First-principles data

At the r2SCAN meta-GGA level, hexagonal PrIr3B2 (space group P6/mmm) shows an energy of formation of -0.68 eV/atom.

At the r2SCAN meta-GGA level, tetragonal FeNi31 (space group I4/mmm) shows an energy of formation of -0.01 eV/atom.

At the r2SCAN meta-GGA level, Li4AlTiSi2O8(PO4) (space group Cc) shows an energy of formation of -2.81 eV/atom.

At the r2SCAN meta-GGA level, monoclinic BaMo(AsO4)2 (space group C2/m) shows an energy of formation of -1.93 eV/atom.

According to r²SCAN+rVV10, monoclinic LiGeSbSe3 (space group P21/c) has an energy of formation of -0.53 eV/atom.

According to HSE06 hybrid DFT, orthorhombic TiGeO4 (space group Cmmm) has an energy of formation of -2.43 eV/atom.

According to r²SCAN+U, HfV3O9 (space group Cc) has an energy of formation of -2.69 eV/atom.

At the r2SCAN meta-GGA level, ZrCdZn2 (space group P4/mmm) (no spin) shows an energy of formation of -0.21 eV/atom.

At the r2SCAN meta-GGA level, orthorhombic EuB2O4 (space group Pbcn) shows an energy of formation of -2.87 eV/atom.

At the r2SCAN meta-GGA level, β-W shows an energy of formation of 0.11 eV/atom.

At the r2SCAN meta-GGA level, Ti5Al2 (space group C2/m) shows an energy of formation of -0.28 eV/atom.

At the r2SCAN meta-GGA level, orthorhombic HoAu3 (space group Pmmn) shows an energy of formation of -0.79 eV/atom.

At the r2SCAN meta-GGA level, orthorhombic Tm2AlSi2 (space group Immm) shows an energy of formation of -0.76 eV/atom.

According to r²SCAN+rVV10, Ti3Sn (space group Pm-3m) has an energy of formation of -0.32 eV/atom.

At the r2SCAN meta-GGA level, orthorhombic VCo2B4 (space group Immm) shows an energy of formation of -0.51 eV/atom.

At the r²SCAN+U level, Cr8Hf7VF48 (space group I4/mmm) shows an energy of formation of -3.47 eV/atom.

According to r²SCAN+rVV10, monoclinic Sc4CNS2 (space group P2/m) has an energy of formation of -1.90 eV/atom.

At the r²SCANh level, triclinic Be16Si16As16P15N (space group P1) shows an energy of formation of -0.38 eV/atom.

At the r²SCAN+D4 level, AsTe (space group P-3m1) shows an energy of formation of 0.04 eV/atom.

At the r2SCAN meta-GGA level, InWO4 (space group Cmmm) shows an energy of formation of -2.03 eV/atom.

At the r2SCAN meta-GGA level, orthorhombic Ti2Pd3 (space group Cmcm) shows an energy of formation of -0.62 eV/atom.

According to r2SCAN meta-GGA, Ni4N (space group Pm-3m) has an energy of formation of 0.09 eV/atom.

At the r2SCAN meta-GGA level, orthorhombic Y2TiN (space group Immm) (NM calculation) shows an energy of formation of -0.94 eV/atom.

According to r²SCAN+U, triclinic Cu3Mo2O8(OH)2 (space group P-1) has an energy of formation of -1.40 eV/atom.

At the r2SCAN meta-GGA level, hexagonal ScAlCO (space group P63mc) shows an energy of formation of -1.93 eV/atom.

According to DFT-LDA, B19 MoIr (space group Pmma) has an energy of formation of -0.36 eV/atom.

According to r2SCAN meta-GGA, orthorhombic Ba2PdCu (space group Pmmn) has an energy of formation of -0.30 eV/atom.

At the r²SCANh level, ZrCuSiAs-type LaMnAsO shows an energy of formation of -2.25 eV/atom.

At the r2SCAN meta-GGA level, monoclinic NaSn3Se6 (space group C2/m) shows an energy of formation of -0.57 eV/atom.

At the r²SCAN+rVV10 level, tetragonal MnGa2 (space group P4/mmm) shows an energy of formation of -0.17 eV/atom.

According to r²SCAN+rVV10, orthorhombic InAsO3 (space group Pnma) has an energy of formation of -1.58 eV/atom.

According to r2SCAN meta-GGA, rhombohedral Pd6Al (space group R-3m) has an energy of formation of -0.32 eV/atom.